Calculated properties

When the band of the Si-O stretch of OH bonded to Si (2 modes per cell) at the reacting site after the step O-MoCl4* + H2O → O-MoCl3(OH)* + HCl (earlier: MoCl5 binds at O-H and loses Cl as HCl) on α-cristobalite SiO₂(101) surface with 4.9 single silanol groups per nm² (1.6 nm² cell) is calculated with rev-vdW-DF2 (remark: the product may have lower forms), the avg. bond length (stretching bonds) is 1.644 Å.